First-principles data

tetragonal manganese(IV) fluoride (space group P-42_1m) was studied in r²SCAN+U, where its maximum on-site magnetic moment equals 2.35 μB, its saturation magnetization equals 0.00 T and its lowest energy among non-FM spin configurations, referenced to FM equals -4 meV per magnetic atom.
orthorhombic Ni4AlB4 (space group Immm) was studied in DFT (PBE), where its volume per atom equals 8.8 Å³ per atom.
rhombohedral Ba3Si2O7 (space group R3m) was studied in hybrid DFT (HSE06), where its calculated band gap Eg equals 4.11 eV.
Within DD-r²SCANH, LiPO2F2 (space group P42mc) is found to have an energy by which the lowest direct gap exceeds the band gap with the DD-r2SCANH functional of 0.00 eV.
Li2ZnSi (space group P63/mmc) was studied in DFT (r2SCAN), where its bulk modulus equals 50 GPa.
Within r²SCAN+D4, triclinic (SBrF2)(AsF6) (space group P1) is found to have a heat of formation of -1.88 eV/atom.
tetragonal CeCd (space group P4/mmm) was studied in DFT (r2SCAN), where its heat of formation equals -0.26 eV/atom.
MgZn3Se4 (space group Pmn21) was studied in an optimally tuned hybrid (PBE-based), where its tuned short-range exact-exchange mixing parameter equals 36.4 % and its position variance ⟨r²⟩ − ⟨r⟩² of the tuning Wannier function equals 2.56 Å².
Within optB86b-vdW, monoclinic TmO(OH) (space group P2_1/m) is found to have a density of 8.03 g/cc and a formation energy with respect to competing phases of -28 meV per atom.
orthorhombic LiInTeSe (space group I2_12_12_1) was studied in r²SCAN+rVV10, where its volume per atom equals 29.1 Å³ per atom.
triclinic Fe3AsO6 (space group P1) was studied in DFT (r2SCAN), where its volume per atom equals 10.1 Å³ per atom.
Within r²SCAN+rVV10, orthorhombic Sr2C6(CO3)I2 (space group Amm2) is found to have a heat of formation of -1.24 eV/atom.
cubic Cu3Mn4ZrO12 (space group Im-3) was studied in DFT (r2SCAN), where its maximum on-site magnetic moment equals 2.90 μB, its saturation magnetization equals 0.68 T and its absolute DOS spin polarization at EF equals 100 %.
Within DFT (r2SCAN), orthorhombic Cu2MnO4 (space group P2_12_12) is found to have a net magnetization of 0.14 μB per atom.
Within r²SCAN+rVV10, monoclinic Tl6ThI10 (space group C2/m) is found to have a volume per atom of 44.7 Å³ per atom.
Within DFT (r2SCAN), TiTaMoB7 (space group R-3m) is found to have a net magnetization of 0.00 μB per atom.